{"formula": "Pd3CuSn4", "sg": "P-3m1", "xc": "r2SCAN+D3(BJ)-ATM", "E_f [eV/atom]": -0.39}
{"formula": "HfTa4Nb2C7", "sg": "R3m", "xc": "r²SCAN", "DOS near E_F (about ±0.4 eV) [states/eV per atom]": 0.289}
{"formula": "Ge4SSe7", "sg": "C2", "case": "neutral antisite S on the Se sublattice (S_{Se}) (site 3 of 4), 36-atom cell, from the pure elements", "xc": "r²SCAN", "formation energy E_f [eV]": -0.14}
{"formula": "TiGeSi", "sg": "C2/c", "case": "(010)-oriented surface, 8.4 Å film", "xc": "GGA-PBEsol", "surface energy [J m⁻²]": 1.70}
{"formula": "Cu3In2GaSe6", "sg": "P-4m2", "case": "neutral In vacancy (V_{In}), 24-atom cell, from the pure elements", "xc": "GGA-PBEsol", "formation energy E_f [eV]": 2.76}
{"formula": "NiIn2", "sg": "Fm-3m", "case": "neutral interstitial H (H_{i}), 24-atom cell, Ni-rich", "xc": "SevenNet-0 (machine-learned potential)", "formation energy E_f [eV]": 0.35}
{"formula": "ZrTa2C3", "sg": "Immm", "case": "(001)-oriented surface, 19.3 Å film", "xc": "GGA-PBE", "surface energy [J m⁻²]": 3.64}
{"formula": "MgCdCl4", "sg": "C2/m", "xc": "optB86b-vdW", "average electron effective mass [m_e]": 0.44}
{"formula": "Cd2Hg3SeTe4", "sg": "Imm2", "case": "(100)-oriented surface, 9.1 Å film", "xc": "GGA-PBEsol", "E_vac − E_CBM [eV]": 4.25}
{"formula": "In2GaAlN4", "sg": "P3m1", "case": "substitutional Zn on the Al site (Zn_{Al}), 1 in 4", "xc": "GGA-PBE", "a-axis lattice constant [Å]": 3.375, "c-axis lattice parameter [Å]": 11.07, "⟨d_NN⟩ (dopant site, 4-fold coordination) [Å]": 2.100, "per-atom volume change ΔV/V_0 [%]": 0.858}
{"formula": "Y2AlGaO6", "sg": "R-3", "xc": "GGA-PBE", "remark": "doubtful: the cell and its end members may not have kept one structure", "E_mix (ref. YAlO3 and YGaO3, both R-3c) [meV/atom]": 2.396}
{"formula": "W4Te3Se5", "case": "2D slab", "xc": "GGA-PBE", "remark": "doubtful: it includes the strain energy of another functional's geometry", "mixing energy relative to isostructural WTe2 and WSe2 sheets [meV/atom]": 10.83}